Calculated properties

Task: estimate the PET-OMAD-S (machine-learned potential) result for rhombohedral LiPF₆ in R-3.
Answer: lowest optical phonon at the zone centre (negative if imaginary) 72.74 cm⁻¹

Task: estimate the LDA result for cubic LiTlGe (lithium thallium germanide) in F-43m.
Answer: volume 21.2 Å³/atom